| crystal | system | theory | remark | net spin on the atom (in its Voronoi cell) [electrons] |
|---|---|---|---|---|
| 4H-SiC | native C interstitial paired with S incorporated on the C sublattice, 4H polytype, charge +1, spin 1/2, on the hexagonal site of C, about C1 symmetry, nucleus: C with 1 C at 1.42 Å and 2 Si at 1.73 to 1.97 Å, part of the defect and with the most spin | r2SCAN on HSE06 geometries | - | 0.529 |
| baddeleyite-type HfO<sub>2</sub> | Sn incorporated on the Hf sublattice paired with Sn incorporated on the Hf sublattice, charge -1, spin 1/2, about C1 symmetry, nucleus: Hf with 7 O at 2.06 to 2.24 Å, 4.0 Å from the atom with the most spin | PBEsol on HSE06 geometries | this charge is never the stable one | 0.009 |